Simulation summary

- ZrSiC2 (P6_3mc), -0.75% uniaxial strain along [0001]: r2SCAN (remark: without LO-TO splitting) highest zone-center phonon frequency 829 cm⁻¹
- W2S3Se (P3m1), at 1.5 GPa: PBE+D3(BJ) (remark: without LO-TO splitting) highest zone-center phonon frequency 435 cm⁻¹